Computed values

* a Si dangling bond (backed by two N and one O) near the interface of Si4O5N2 on Si(001), 4.1 Å into the amorphous Si4O5N2 from interface 1, total charge 0, reaction: Si-F + H2O → Si-OH + HF: r²SCAN+rVV10 (remark: one path at one site in one model; an end point may not be fully relaxed; the path dips below its end; the products have a lower arrangement; not checked against measurements) final-state energy minus the summed energies of the separate neutral passivated site and gas-phase H2O molecule 0.38 eV
* aqueous-phase Si–N bond rupture by H3PO4 at a corner Si(OH)-NH linkage (silicon nitride modelled as a Si4(NH)6 cage with H on its other corners), with 3 extra explicit water molecules and 1 M etchant, via a direct route with no adduct, other than the lowest route identified: LC-ωPBE-D3(BJ)/SMD//B3LYP-D4 (remark: this method missed its lab check; ωB97M-V's Si-N barriers are far below those from measured etch rates) effective activation Gibbs energy at 25 °C (maximum rise above the lowest preceding minimum, reactants included) 23.1 kJ mol⁻¹
* bare Mo(110), surface Mo atom (bonded to 10 Mo, and to Cl and Ta of the adsorbate; 0.1 Å above the adsorbate-free surface's top heavy atom; one of 4 alike) beside reacted TaCl5 (split into Cl3Ta (on Mo) and 2 × Cl (on Mo)), coverage 0.89 per nm²: r²SCAN ΔSCF on r²SCAN+rVV10 geometries (remark: its lab check passed, but had no case like this; other products may be lower) Mo 3d5/2 binding energy (referenced to the Fermi level, calibrated to one measured line) 227.77 eV, Mo 3d5/2 binding energy shift relative to the substrate peak -0.12 eV, initial-state Mo 3d5/2 chemical shift referenced to the substrate signal -0.08 eV, screening component of the substrate-referenced molybdenum 3d5/2 binding-energy shift -0.04 eV
* Ta in fcc Cu at the Σ = 11 symmetric tilt boundary, GB plane (113), rotation axis [1-10], one segregated atom for every 0.85 nm² of boundary: RPBE (remark: only its sign in r2SCAN was checked against measurements) solute-induced change in the work of separation per solute atom in the Rice-Wang model, solute staying where cleavage leaves it (negative = embrittling) 1.38 eV
* additional O atom in a-Ta75Si25, averaged over supercells, no ZPE correction: DFT-r2SCAN (remark: not checked against measurements; the glass itself settled at a site, which makes this unsure; a learned potential made the glass) energy of solution per solute atom at the most favorable site with respect to gas-phase triplet O2 -4.06 eV
* glassy InGaZnO4, O atom (bonded to 1 In and 2 Ga; 3.76 Å from the defect) at an O vacancy (charge +2; the missing O was bonded to 2 In and 2 Zn; nearest metals Zn at 2.0 Å, In at 2.2 Å, In at 2.5 Å, Zn at 2.6 Å and Ga at 3.1 Å): HSE06 on r²SCAN geometries (remark: such values missed their lab check; a learned potential made the glass; includes a lasting rearrangement of the glass) electric quadrupole coupling constant C_Q of the O-17 nucleus 5.22 MHz
* gaseous PH2⁺, singlet, cation of: phosphorus dihydride: ωB97X-D3(BJ) energy of zero-point vibrations 0.374 eV
* gas-phase dissociation ZrEtCl3⁺ → ZrEtCl2⁺ + Cl: ωB97M-V//ωB97X-D3(BJ) (remark: not checked against measurements) energy change on dissociation at 0 K 2.87 eV
* gaseous La(NH2)2, name: diamidolanthanum: ωB97X-D3(BJ) energy of zero-point vibrations 1.294 eV, harmonic frequency of the softest vibrational mode 106 1/cm, highest normal-mode frequency (harmonic) 3594 1/cm
* Br atom transfer from adsorbed SiBr2I to the Si-terminated NbSi2(10-12) surface, leaving SiBrI*: r²SCAN+rVV10//rev-vdW-DF2 (remark: not checked against measurements) energy change of the surface reaction, each species adsorbed on its own -0.53 eV
* dehydrated amorphous SiO2 surface exposing strained silicon atoms and bearing 1.4 free OH groups per square nanometer, surface O atom (bonded to 2 Si, and to Mo of the adsorbate; 0.8 Å below the adsorbate-free surface's top heavy atom; one of 2 alike) beside reacted Mo(NMe2)4 (split into C6H18MoN3 (on O) and C2H6N (on Si)), surface coverage 0.69 nm⁻²: r²SCAN on r²SCAN+rVV10 geometries (remark: one small patch, and a learned potential made the glass; the surface is metastable, as it has a lower form; other products may be lower) ground-state Bader charge of O -1.61 e, initial-state ΔBE(O 1s) range across like atoms (max − min) 0.14 eV
* Si(100)-(2×1), with one Cl on each dimer atom, C atom (in C2H5; bonded to 2 H and C, and to Si of the surface) of reacted AlEt3 (split into C4H10AlCl (with Cl from the slab, with no bond to the surface) and C2H5 (on Si)), coverage 0.85 per nm²: r²SCAN ΔSCF on r²SCAN+rVV10 geometries (remark: its lab check passed, but had no case like this; other products may be lower) C 1s core-level binding energy (CLBE, from the surface's pre-adsorption vacuum level, aligned to one measured peak) 288.97 eV
* sandwich of non-crystalline Al2O3 between tungsten (110) slabs enriched in oxygen by 6.2 atoms per nm², model's 4 O atoms bonded to two W and one Al in the amorphous Al2O3 in a stack: PBEsol on r²SCAN geometries (remark: atoms' shifts narrowly missed their lab check; one small model of the interface; the stack has a lower, rebuilt form; the shift's zero is unsure by a few tenths of an eV) average initial-state O 1s chemical shift referenced to the mean peak position in amorphous Al2O3 between 3 and 5.5 Å from the metal 0.15 eV, minimum initial-state ΔE_B(O 1s) relative to the mean E_B at 3–5.5 Å from the metal in amorphous Al2O3 0.00 eV, highest O 1s binding energy shift in the initial-state approximation, relative to the average binding energy in amorphous Al2O3 at 3–5.5 Å from the metal 0.24 eV
* Al(CH3)3(a) + RuOF4(a) → Al(CH3)3F(a) + RuOF3(a) on a Ru(0001) surface: rev-vdW-DF2 (remark: this method puts whole depositions too far uphill; a bond is so stretched that an adsorbate may be little more than its pieces; a pose with a barely broken bond is lower) energy change of the surface reaction, each species adsorbed on its own -1.87 eV
* thermal ALD of Rh on Rh(111) from RhF6, then NH3, doses: 10 Pa for 2 s then 100 Pa for 10 s, with 5 s purges: a mean-field microkinetic model on optB88-vdW//rev-vdW-DF2 (worse than guessing on published processes) (remark: this model missed its lab check; saturation is unsure, as dense layers rebuild the surface; no growth of Rh, with solid RhF3 favoured; that may be false, as this functional puts deposition too far uphill) net growth per cycle (GPC) of Rh at 100 °C 0.00 atoms/nm²
* surface reaction MoO(NH3)Cl(ads) → MoO(NH3)(ads) + Cl(ads) on the Mo/N-terminated (001) plane of β-Mo2N: RPBE//rev-vdW-DF2 intrinsic activation energy of the surface step, from the adsorbed reactant 0.71 eV
* phosphosilicate glass (PSG) with P:Si = 1:8 (Si32P4O74 model), reaction P-O + H2 → P-H + H-O of one molecule with one P-O bond, at a representative 1.57 Å P–O bond, attacked P coordinated by 4 O, leaving O by 1 P and 1 Si, P–O–Si angle 153°: r²SCAN+rVV10 (remark: the glass is a bond-switching model) ΔZPE of the pre-reaction complex (vs. free molecule + bare glass) 0.07 eV, ZPE-corrected minus uncorrected reaction energy (both measured from the free gas and the empty glass) 0.30 eV
* cleavage of the Si–O bond by H2O2 (O–O bond retained) in water for the Si(OSiH3)F2-OSiH3 cluster model of SiO2, associative pathway, 3 additional explicit waters, etchant concentration 1 mol/L: ωB97M-V/SMD//B3LYP-D4 (remark: this method missed its lab check; in ωB97M-V/SMD it lies below a neighboring minimum, so is no barrier from that side) first transition-state free energy with respect to infinitely separated reactants (silicon–oxygen bond formation and hydrogen transfer, 25 °C) 52.2 kJ mol⁻¹
* gas-phase reaction ZrCp(OMe)3 → ZrCp(OMe)2 + OMe: a collision-limit estimate on CCSD(T)//PBE0-D3(BJ) (remark: not checked against measurements) log10 of the upper limit to the high-pressure-limit rate constant (s⁻¹) at 200 °C -29.9, log10 of the upper limit to the high-pressure-limit rate constant (s⁻¹) at 300 °C -21.2, log10 of the upper limit to the high-pressure-limit rate constant (s⁻¹) at 400 °C -15.1
* cation-deficient wurtzite ZnO with 2.08% of cation sites vacant to compensate In on 4.17% of cation sites, 0 GPa, Zn45In2O48 quasirandom supercell, single configuration, one polar domain: DFT (LDA) (remark: not checked against measurements; the gap is narrow, which makes responses unsure) piezoelectric tensor element e33 1.97 C/m², piezoelectric tensor element e31 -0.56 C/m², piezoelectric tensor element e15 -0.52 C/m², clamped-film piezoelectric coefficient e31,f -1.73 C/m²
* zinc blende GaP, Li_Ga, most stable geometry for each charge state: DD-r²SCAN (remark: not checked against measurements) lowest principal value of the defect elastic dipole, q = -1, Fermi energy at the valence-band maximum (expansion positive) -3.2 eV, median eigenvalue of P_ij for q = -1 and E_F = E_v (positive = lattice expansion) 2.8 eV, largest principal elastic dipole component, q = -1, Fermi level referenced to and set at the VBM (positive sign for lattice dilation) 2.8 eV
* CH3 adsorbed on Al-terminated θ-CuAl2(001) precovered with 6.8 CH3 per nm², A = 1.46 nm²: rev-vdW-DF2 (remark: this method missed its lab check on clean surfaces; the surface itself rearranges) energy of adsorption (negative = exothermic) -1.77 eV, change in adsorption energy relative to the clean surface (positive = weaker binding) 0.50 eV
* gas-phase dissociation InMe2F → InMeF + CH3: B2GP-PLYP-D3(BJ)//ωB97X-D3(BJ) (remark: not checked against measurements) D_0 2.59 eV
* gas-phase dissociative electron attachment e⁻ + AlH3(py) → AlH2(py)⁻ + H, py: pyridine: r²SCAN-D4//ωB97X-D3(BJ) (remark: not checked against measurements; a ground state's spin is unsure) thermodynamic threshold (T = 0 K) 2.47 eV